Calculated properties

1. ordered Cs₀.₅Rb₀.₅KPtTe₂ (C2), (010) plane strained biaxially by +1%: hybrid DFT (HSE06) theoretical min. direct gap 2.006 eV, E_strain 1.470 meV/atom, average in-plane stress (tensile positive) 0.657 GPa
2. InZr₂N MAX phase, uniaxial [0001] strain of -0.5%: MGGAC DOS within ~0.2 eV of E_F 0.401 states/eV per atom
3. ordered GaTe₀.₅Se₀.₂₅S₀.₂₅ (Pm), uniaxial [010] strain of -1%: rev-vdW-DF2 (remark: doubtful: the gap is so narrow that the bands may be inverted) conduction-band effective mass 0.14 m_e
4. GaFeTi₂ (F4̄3m), in the unit cell of Mn₂FeGa: mBEEF (remark: doubtful) DOS within ~0.2 eV of E_F 0.756 states/eV per atom, ⟨v_F⟩ 1.944 10⁵ m/s, spin polarization P close to the Fermi level 97.70 %, maximum local spin moment 1.567 Bohr magnetons
5. HgSnMg₂Se₄ (C2/m): PET-OMat-S+D3(BJ) (machine-learned potential) arithmetic mean of the Voigt and Reuss shear moduli 30.15 GPa, Hill Young's modulus E_H 77.94 GPa, Poisson's ratio from the Hill-averaged bulk and shear moduli 0.292, longitudinal sound velocity v_l (polycrystalline) 4.050 km s⁻¹, polycrystalline transverse sound velocity 2.193 km s⁻¹, Debye temperature from elastic constants 257.6 K
6. melilite-type MgCa₂Si₂O₇: WC (remark: doubtful: it includes the strain energy of another functional's geometry) E_form -2.99 eV/atom [lab value: formation enthalpy -3.261 eV/atom (akermanite, single crystal, 298 K)]
7. Co₃TiB₂ (P6/mmm): PET-OMat-S (machine-learned potential) K_0 251 GPa
8. ordered CsMgZn₃As₁.₅P₁.₅ (Fmm2), Fmm2-type order, 47% pairs of dissimilar atoms: hybrid DFT (HSE06) theoretical bandgap 1.12 eV